DFT results

Q: What does r²SCAN+rVV10 give for a free-standing (100) film of 6 cation layers cut from polar orthorhombic (Pca21) ZrO2 (polar axis c, 1×2 cell, bare, doped with 1 Ti for Zr per 51 Å² cell, dopants in the second cation layer) (remark: not checked against measurements; the doped film is only metastable)?
A: The solution energy relative to rutile TiO2 and monoclinic ZrO2 is 0.037 eV per Ti and the dopant-induced shift in the vacuum-level step ΔE_vac (dopant side minus far side) is -0.01 eV.